Simulation summary

transition-state theory on optB88-vdW//r2SCAN+rVV10 (no better than guessing on published processes) predicts that the initial uptake of tricarbonyl(trimethylenemethane)ruthenium after the inhibitor bis(dimethylamino)dimethylsilane (100 Pa; a layer with a one-molecule gap in each cell wherever it stays, which leaves SiOCH with none) on bare C54-TiSi2(001) versus methylated amorphous SiO2 (a model of SiOCH), with 2.8 Si-CH3 and 1.4 OH per nm² (precursor at 10 Pa) (remark: r2SCAN+rVV10 missed its lab check on sticking probabilities; first steps on ideal surfaces, not a film's selectivity; one patch of a glass that a learned potential made; the limits are for a further step that takes 1 s or no time; the slab has a lower form; the slab may have a lower form; this approach missed its lab check on selectivity; uptake on SiOCH may be too low; uptake on TiSi2(001) may be too high) has a lower limit of log10 of the uptake rate on TiSi2(001) over that on SiOCH at 250 °C of 7.5, a lower limit of log10 of the uptake rate on TiSi2(001) over that on SiOCH at 350 °C of 7.0, an upper limit of the common logarithm of the ratio of the uptake rate on the (001) surface of TiSi2 to that on SiOCH at 250 °C of 9.1 and an upper limit of the common logarithm of the ratio of the uptake rate on the (001) surface of TiSi2 to that on SiOCH at 350 °C of 10.5.